Calculated properties

crystal; system; method; remark; result
gas-phase reaction MoF5(NH2) → MoF5 + NH2; -; a collision-limit estimate on PBE0-D3(BJ); not checked against measurements; "log10(k∞,max/s⁻¹) at 200 °C -4.1; log10(k∞,max/s⁻¹) at 300 °C -0.1; log10(k∞,max/s⁻¹) at 400 °C 2.7"
conversion of surface-bound cyclo[CH(O)CH2CHCHCHCH] to cyclo[CH(O)CHCHCHCHCH] by O adatoms, with OH* as co-product, on Rh(111); -; rev-vdW-DF2; a lower path, on which other bonds change too, may exist; "C-H bond length in the transition state (breaking bond) 1.38 Å; H···O distance in the TS geometry (bond making) 1.23 Å; rigid-slab imaginary frequency at the first-order saddle point, given as a positive number 1411 cm^-1; net QTAIM charge on the adsorbate in the transition state -1.10 e; zero-point vibrational energy correction to the forward reaction barrier -0.17 eV"
the reaction Co(CH3)Cl* + H* → CoCl* + CH4* on Co(0001); -; harmonic transition-state theory on rev-vdW-DF2; "this method missed its lab check on barriers; the saddle is only one stage's, and another may be higher; DFT didn't follow the whole path"; "log10 of the forward rate constant in s⁻¹ at 200 °C, per site at unit coverages 5.3; log10 of the forward rate constant in s⁻¹ at 300 °C, per site at unit coverages 6.9; log10 of the forward rate constant in s⁻¹ at 400 °C, per site at unit coverages 8.0; log10 of the reverse rate coefficient in s⁻¹ per surface site at 300 °C, for unit coverages of the reacting species 6.4"
otherwise clean Si(001)-2x1, the first atom's dimer partner being one Sb atom; reaction Cl* + H* → HCl(g) (recombinative desorption) at neighbouring atoms of two dimers in one row (Si-Cl and Si-H), 2.36 nm² cell; RPBE//r2SCAN+rVV10; not checked against measurements; "energy of reaction to the separated products 2.39 eV; ΔEr to the adsorbed product state, prior to desorption 2.34 eV; desorption energy of the gas-phase product 0.05 eV"